First-principles data

We ran r2SCAN on CLa2N2O2 in Fmmm and found that its formation energy per atom is -2.25 eV atom⁻¹.

When SrAl2Si2 in P4/nmm is calculated with r2SCAN, the magnetization M is 0.00 μB/atom.

When Sc3TlB in Pm-3m is calculated with PBE, the magnetization M is 0.00 μB/atom.

We ran PBE on Ca2MnNbO6 in P21/c and found that its volume per atom is 11.8 Å3/atom.

When AlCaSi in I41md is calculated with r2SCAN, the magnetization M is 0.00 μB/atom.

We ran r2SCAN on CeNi4Y in F-43m and found that its site magnetic moment (max.) is 0.47 μ_B, its magnetization is 0.07 T, its magnitude of the spin polarisation of the Fermi-level density of states is 63 % and its energy of the lowest non-ferromagnetic order relative to the ferromagnetic state is 8 meV per magnetic atom.

We ran PBE on CeFeGe3 in I4mm and found that its magnetization M is 0.00 μB/atom.

When CIN in R3m is calculated with r2SCAN+D4, the computed minimum vertical gap between the valence and conduction bands is 4.79 eV.

We ran r2SCAN+rVV10 on Cl7HNSi in P1 and found that its computed band-gap energy is 2.53 eV.

When MgMo3S4 in P-1 is calculated with r2SCAN, the compression modulus is 93 GPa.

We ran r2SCAN+U on HgNbO3 in R-3 and found that its volume per atom is 21.3 Å3/atom.

When AlCsGe2S6 in P1 is calculated with PBE, the volume per atom is 26.8 Å3/atom.